Calculated properties

Ti migration in bulk Al by DFT (PBEsol) (remark: the same calculation in r2SCAN missed its lab check) → substitutional Ti energy relative to the most stable Ti site there 0.00 eV, relative energy of the substitutional Ti–vacancy pair on Al sites, referenced to the most stable Ti state there 0.69 eV